Simulation summary

Crystal, Case, Functional, Remark, "Defect-induced Si 2p BE shift in the initial-state approximation (one atom, 4.1 Å from the defect center) [eV]", "Defect-induced O 1s BE shift in the initial-state approximation (one atom, 4.2 Å from the defect center) [eV]", "Defect-induced O 1s BE shift in the initial-state approximation (one atom, 4.6 Å from the defect center) [eV]", "Defect-induced ΔE_B(Si 2p) (initial state, averaged over 2 atoms 4.7 Å from the defect center, lower of 2 distinct values there) [eV]", Defect-induced Si 2p XPS binding energy shift in the initial-state approximation for the one atom of the higher-valued of 2 types located 4.7 Å from the center of the defect [eV]
nitrided Si(001)/SiO2 stack, "Si dangling bond (backed by three Si) with added OH (charge 0; 0.1 Å into the Si from the interface; nearest its centre are O at 0.4 Å, H at 1.1 Å and Si at 1.3 Å) in a stack", PBEsol on HSE06 geometries, atoms' shifts narrowly missed their lab check; one small model of the interface, 0.18, 0.10, 0.09, -0.03, 0.04